DFT (r2SCAN) gives the (140) surface of Sc3CoGa5 (Amm2) an E_surf of 1.4 J m⁻². G₀W₀@r2SCAN gives YB (R-3m) an inelastic lifetime τ of 2 eV electrons in the G0W0 approximation of 2.98 fs, an electron λ_inel (2 eV, G₀W₀) of 1.7 nm, an electron λ_inel (5 eV, G₀W₀) of 0.7 nm, a τh at 2 eV (G₀W₀) of 3.0 fs and a G0W0 hole inelastic mean free path at 2 eV of 1.2 nm. r2SCAN+DMFT at 600 K with J = 1.15 eV and a fixed double counting gives YTi2Fe9 (R-3m) (j: 1.15, double counting: fixed, bands: r2scan, kelvin: 600) a relative change in resistivity for a tenfold reduction in the assumed scattering rate of 3 %, a paramagnetic-state power factor at 600 K from dynamical mean-field theory of 0.0 μW/(cm K²) and an electronic thermal conductivity κe in the paramagnetic state at 600 K from DMFT of 11.6 W/(m K). DFT (r2SCAN) gives the (013) face of TiMo3 (Immm) an E_surf of 3.1 J m⁻².